Computed values

exit-channel complex of the gas-phase GaF3 + BBr3 → GaBrF2 + BBr2F ligand exchange, singlet by ωB97X-D3(BJ) -> Ga–F distance (bond broken in the reaction) 2.27 Å, Mayer bond order of the Ga–F bond broken in the reaction 0.14, B–Br distance (bond broken in the reaction) 3.58 Å, Mayer bond order of the B–Br bond broken in the reaction 0.04, Ga-Br bond distance (bond that forms during the reaction) 2.25 Å, MBO(Ga–Br) for the bond formed during the reaction 1.11